Simulation summary

ZnRu2U (P4/mmm); PBEsol; bulk modulus B: 218 GPa
In4AsTe3 (I4/mmm); r2SCAN; bulk modulus B: 51 GPa
ordered ZnTe0.125Se0.875 (F-43m); r2SCAN; bulk modulus B: 63 GPa
Ir5Mg2SiB2 (P4/mbm); PBEsol; bulk modulus B: 258 GPa